Np2BrF6 (#12) by r²SCAN+U → volume 16.1 Å³/atom
Ta3Mo(PO4)6 (R3) by HSE → calculated band gap 2.51 eV
KTlZn2Cl8 (#12) by r²SCAN+rVV10 → energy above hull 35 meV/atom, cohesive energy 2.82 eV/atom, density 3.41 g/cm³, formation energy with spin-orbit coupling -1.381 eV/atom
BaLaCrO4 (#107) by r²SCAN+U shifted to the HSE06 gap → onset of direct absorption at 1 per μm 4.45 eV, calculated onset above band gap 0.63 eV, onset of direct absorption at 10 per μm 5.29 eV, direct absorption at 589 nm 0.00 per μm, efficiency of an ideal solar cell 0.5 μm thick by direct absorption 0.0 %
BaMgRuIn2 (#123) by r²SCAN → field gradient Vzz (In) -30.9 ×10²¹ V/m², field gradient's asymmetry (In) 0.33, quadrupole coupling size (In) 577 MHz, highest NQR line (In) 95.4 MHz
Pt3P2S8 (#164) by r²SCAN+rVV10 → gap slope with pressure -272 meV/GPa, calculated gap slope with log volume 4.76 eV, calculated least direct gap slope with log volume 4.66 eV, hydrostatic bulk modulus 17.5 GPa
Y3Fe2 (#127) by r²SCAN → net moment 0.62 μB/atom
CaLaNiO4 (#107) by HSE → sizes of the largest moments within atomic spheres (Ni) 1.14 μB
Sr5Ag2In (#140) by r²SCAN → magnetisation 0.012 T, spin polarisation at Fermi level 15 %
NaBaAsF6 (#149) by HSE → calculated band gap 5.91 eV
MgAg5In2 (I4/mmm) by r²SCAN → states at the Fermi level per eV per atom of its element (Ag 4d) 0.042, states at the Fermi level per eV per atom of its element (In 5s) 0.11, states at the Fermi level per eV per atom of its element (In 5p) 0.46
SrRhGe (#129) by r²SCAN+rVV10 → elastic constant (C11) 125 GPa, elastic constant (C12) 44.5 GPa, elastic constant (C13) 20.6 GPa, elastic constant (C33) 23.6 GPa, elastic constant (C44) 24.3 GPa, elastic constant (C66) 67.4 GPa